{"formula": "slab model of the orthorhombic Pca21 ZrO2 (011) surface (free-standing, 8 cation layers)", "case": "1 by 2 cell, polar axis c, positive face takes up 1 OH⁻ and negative face an equal number of H⁺ per 76 Å² cell", "xc": "r²SCAN+rVV10", "remark": "not checked against measurements; includes the effect of the field from its faces' net charge", "half the slab's total excess 2D stress along the 5.27 Å lattice vector (tensile positive) [N/m]": -0.58, "surface excess stress per side of the slab, at right angles to the 5.27 Å cell axis (negative if compressive) [N/m]": 3.13, "unsigned excess shear stress τ per film face along the cell's 5.27 Å side [N/m]": 1.07}